AgCu2CaAs2 [No. 164] / DFT-r2SCAN / mean Bader basin volume (Ca) 13.8 Å³ / mean Bader basin volume (Cu) 14.2 Å³ / mean Bader basin volume (Ag) 17.3 Å³ / mean Bader basin volume (As) 24.9 Å³
Pd7SbTe2 [No. 139] / DFT-r2SCAN / mean Bader basin volume (Pd) 17.9 Å³ / mean Bader basin volume (Sb) 17.9 Å³ / mean Bader basin volume (Te) 21.1 Å³